DFT results

Calculations on BiTiSbO6 (space group P312) with DFT-r2SCAN yield a strongest Raman line of 666 cm-1, a strongest Raman line percent of area of 32, a strongest Raman line efficiency of 480 ×10⁻⁹ per cm per sr, a total Raman efficiency of 1500 ×10⁻⁹ per cm per sr and a mean electronic permittivity of 5.40.
Calculations on olivine dilithium tetrachlorozincate with DFT-r2SCAN yield a highest polar longitudinal frequency of 370 cm-1.